Simulation summary

## rhombohedral intermetallic Cu3Ag (R-3m, no. 166)
r2SCAN results
bare conduction-electron plasma energy E_p: 8.86 eV
minimum Drude plasma frequency over polarization directions: 8.73 eV
localized surface plasmon resonance quality factor −ε_1/ε_2 at 633 nm: 1.7
absorptance averaged over the solar spectrum in the opaque limit: 19 %
VLT (10 nm film): 44 %
hyperbolic bandwidth: 0.00 eV

## rhombohedral intermetallic La2FeCo (R3m, no. 160)
r2SCAN+rVV10 results
bare conduction-electron plasma energy E_p: 2.94 eV
minimum Drude plasma frequency over polarization directions: 2.49 eV
lowest plasmon frequency: 10.52 eV
absorptance averaged over the solar spectrum in the opaque limit: 44 %
VLT (10 nm film): 21 %
hyperbolic bandwidth: 0.00 eV

## orthorhombic LaY2Se3 (lanthanum yttrium selenide) (Immm, no. 71)
r2SCAN+rVV10 results
bare conduction-electron plasma energy E_p: 5.45 eV
minimum Drude plasma frequency over polarization directions: 5.11 eV
lowest plasmon frequency: 11.72 eV
localized surface plasmon resonance quality factor −ε_1/ε_2 at 633 nm: 1.1
absorptance averaged over the solar spectrum in the opaque limit: 36 %
VLT (10 nm film): 72 %

## hexagonal intermetallic Au2HfAl (P6_3/mmc, no. 194)
r2SCAN results
bare conduction-electron plasma energy E_p: 3.74 eV
minimum Drude plasma frequency over polarization directions: 3.33 eV
lowest plasmon frequency: 13.31 eV
absorptance averaged over the solar spectrum in the opaque limit: 49 %
VLT (10 nm film): 26 %
hyperbolic bandwidth: 0.00 eV

## orthorhombic intermetallic SrZn3Al2 (Cmcm, no. 63)
r2SCAN results
bare conduction-electron plasma energy E_p: 4.08 eV
minimum Drude plasma frequency over polarization directions: 2.65 eV
lowest plasmon frequency: 11.67 eV
localized surface plasmon resonance quality factor −ε_1/ε_2 at 633 nm: 0.21
absorptance averaged over the solar spectrum in the opaque limit: 33 %
VLT (10 nm film): 12 %

## BaCaMg2Sn2 (P-3m1)
r2SCAN results
bare conduction-electron plasma energy E_p: 1.86 eV
lowest plasmon frequency: 11.05 eV
absorptance averaged over the solar spectrum in the opaque limit: 54 %
VLT (10 nm film): 22 %
hyperbolic bandwidth: 0.00 eV
average interband ε₂ between 800 and 2500 nm: 7.4

## Sc2CoZn (Cmcm)
r2SCAN results
bare conduction-electron plasma energy E_p: 4.02 eV
minimum Drude plasma frequency over polarization directions: 3.66 eV
lowest plasmon frequency: 13.68 eV
absorptance averaged over the solar spectrum in the opaque limit: 48 %
VLT (10 nm film): 29 %
hyperbolic bandwidth: 0.00 eV

## tetragonal W5P4 (tungsten phosphide) (I4/m, no. 87)
r2SCAN results
bare conduction-electron plasma energy E_p: 3.88 eV
minimum Drude plasma frequency over polarization directions: 2.69 eV
lowest plasmon frequency: 23.31 eV
absorptance averaged over the solar spectrum in the opaque limit: 49 %
VLT (10 nm film): 20 %
hyperbolic bandwidth: 0.00 eV

## monoclinic La6P3SeS2 (C2/m, no. 12)
r2SCAN+rVV10 results
bare conduction-electron plasma energy E_p: 4.21 eV
minimum Drude plasma frequency over polarization directions: 4.07 eV
lowest plasmon frequency: 1.56 eV
width of the transparent region above the plasmon frequency: 0.57 eV
absorptance averaged over the solar spectrum in the opaque limit: 56 %
VLT (10 nm film): 74 %

## CaY2Ge2 (P4/mbm)
r2SCAN results
bare conduction-electron plasma energy E_p: 2.03 eV
lowest plasmon frequency: 14.10 eV
absorptance averaged over the solar spectrum in the opaque limit: 54 %
VLT (10 nm film): 28 %
hyperbolic bandwidth: 0.00 eV
average interband ε₂ between 800 and 2500 nm: 16

## rhombohedral intermetallic Er4YAl15 (R-3m, no. 166)
r2SCAN results
bare conduction-electron plasma energy E_p: 3.96 eV
minimum Drude plasma frequency over polarization directions: 3.85 eV
lowest plasmon frequency: 15.20 eV
localized surface plasmon resonance quality factor −ε_1/ε_2 at 633 nm: 0.03
absorptance averaged over the solar spectrum in the opaque limit: 37 %
VLT (10 nm film): 14 %

## tetragonal SrCu9Ge4 (strontium copper germanide) (I4/mcm, no. 140)
r2SCAN results
bare conduction-electron plasma energy E_p: 3.40 eV
minimum Drude plasma frequency over polarization directions: 3.20 eV
lowest plasmon frequency: 15.55 eV
localized surface plasmon resonance quality factor −ε_1/ε_2 at 633 nm: 0.27
absorptance averaged over the solar spectrum in the opaque limit: 37 %
VLT (10 nm film): 19 %

## cubic CaFe4P12 (calcium iron phosphide) (Im-3, no. 204)
r2SCAN results
bare conduction-electron plasma energy E_p: 1.43 eV
lowest plasmon frequency: 21.30 eV
absorptance averaged over the solar spectrum in the opaque limit: 59 %
VLT (10 nm film): 31 %
average interband ε₂ between 800 and 2500 nm: 9.7

## orthorhombic intermetallic MoIr2Pt (Ama2, no. 40)
r2SCAN results
bare conduction-electron plasma energy E_p: 3.81 eV
minimum Drude plasma frequency over polarization directions: 3.03 eV
absorptance averaged over the solar spectrum in the opaque limit: 35 %
VLT (10 nm film): 9 %
hyperbolic bandwidth: 0.00 eV
average interband ε₂ between 800 and 2500 nm: 60

## trigonal intermetallic CaLaPd2Zn2 (P-3m1, no. 164)
r2SCAN results
bare conduction-electron plasma energy E_p: 4.40 eV
minimum Drude plasma frequency over polarization directions: 3.31 eV
lowest plasmon frequency: 11.20 eV
localized surface plasmon resonance quality factor −ε_1/ε_2 at 633 nm: 0.67
absorptance averaged over the solar spectrum in the opaque limit: 36 %
VLT (10 nm film): 39 %

## orthorhombic intermetallic SrIrIn4 (Pmma, no. 51)
r2SCAN results
bare conduction-electron plasma energy E_p: 3.43 eV
minimum Drude plasma frequency over polarization directions: 2.95 eV
lowest plasmon frequency: 12.30 eV
absorptance averaged over the solar spectrum in the opaque limit: 43 %
VLT (10 nm film): 15 %
hyperbolic bandwidth: 0.00 eV

## orthorhombic intermetallic FrAuTl2 (Cmcm, no. 63)
r2SCAN results
bare conduction-electron plasma energy E_p: 3.61 eV
minimum Drude plasma frequency over polarization directions: 2.08 eV
lowest plasmon frequency: 6.28 eV
absorptance averaged over the solar spectrum in the opaque limit: 52 %
VLT (10 nm film): 35 %
hyperbolic bandwidth: 0.00 eV

## monoclinic La5BiS4 (lanthanum bismuth sulfide) (C2/m, no. 12)
r2SCAN+rVV10 results
bare conduction-electron plasma energy E_p: 3.63 eV
minimum Drude plasma frequency over polarization directions: 3.26 eV
lowest plasmon frequency: 11.69 eV
absorptance averaged over the solar spectrum in the opaque limit: 53 %
VLT (10 nm film): 64 %
hyperbolic bandwidth: 0.00 eV

## orthorhombic intermetallic Nb3WMo8 (Immm, no. 71)
r2SCAN results
bare conduction-electron plasma energy E_p: 6.97 eV
minimum Drude plasma frequency over polarization directions: 6.76 eV
lowest plasmon frequency: 11.01 eV
localized surface plasmon resonance quality factor −ε_1/ε_2 at 633 nm: 0.06
absorptance averaged over the solar spectrum in the opaque limit: 34 %
VLT (10 nm film): 16 %

## orthorhombic La3NiN (lanthanum nickel nitride) (Pnma, no. 62)
r2SCAN results
bare conduction-electron plasma energy E_p: 2.13 eV
minimum Drude plasma frequency over polarization directions: 1.74 eV
lowest plasmon frequency: 11.33 eV
localized surface plasmon resonance quality factor −ε_1/ε_2 at 633 nm: 0.10
absorptance averaged over the solar spectrum in the opaque limit: 46 %
VLT (10 nm film): 34 %

## orthorhombic intermetallic Nb12PdGa3 (Pmmm, no. 47)
r2SCAN results
bare conduction-electron plasma energy E_p: 2.95 eV
minimum Drude plasma frequency over polarization directions: 2.44 eV
lowest plasmon frequency: 19.58 eV
localized surface plasmon resonance quality factor −ε_1/ε_2 at 633 nm: 0.25
absorptance averaged over the solar spectrum in the opaque limit: 34 %
VLT (10 nm film): 17 %

## cubic intermetallic HfCuAgZn (F-43m, no. 216)
r2SCAN results
bare conduction-electron plasma energy E_p: 4.89 eV
lowest plasmon frequency: 12.66 eV
localized surface plasmon resonance quality factor −ε_1/ε_2 at 633 nm: 0.51
absorptance averaged over the solar spectrum in the opaque limit: 45 %
VLT (10 nm film): 42 %
average interband ε₂ between 800 and 2500 nm: 26

## hexagonal intermetallic Ni2TiGa (P6_3/mmc, no. 194)
r2SCAN results
bare conduction-electron plasma energy E_p: 3.34 eV
minimum Drude plasma frequency over polarization directions: 2.20 eV
lowest plasmon frequency: 15.27 eV
threshold photon energy ħω_ib for interband absorption: 0.45 eV
absorptance averaged over the solar spectrum in the opaque limit: 45 %
VLT (10 nm film): 23 %

## tetragonal intermetallic Zr2Ti5Ni2Zn (P4/mbm, no. 127)
r2SCAN results
bare conduction-electron plasma energy E_p: 2.70 eV
minimum Drude plasma frequency over polarization directions: 1.52 eV
lowest plasmon frequency: 15.48 eV
localized surface plasmon resonance quality factor −ε_1/ε_2 at 633 nm: 0.05
absorptance averaged over the solar spectrum in the opaque limit: 40 %
VLT (10 nm film): 20 %